α-cristobalite SiO2(101) with 4.9 single silanols per nm², C atom (in C3H9O3Si; bonded to 3 H and O; one of 3 alike) of the adsorbed product of the step O-H* + SiPh(OMe)3 → O-Si(OMe)3* + C6H6, coverage 0.61 per nm² by r2SCAN ΔSCF on r2SCAN+rVV10 geometries (remark: not checked against measurements; the product may have lower forms) => core-level C 1s binding-energy shift relative to C bonded to 3 H and O in gaseous SiPh(OMe)3 0.29 eV